First-principles data

r2SCAN+D3(BJ) run on 1T'-TaTe2, -1.5% biaxial strain in the (100) plane finished: DOS within ~0.2 eV of EF = 0.347 states/eV per atom, strain energy = 2.785 meV/atom, half-trace of the in-plane stress tensor (compression negative) = -1.145 GPa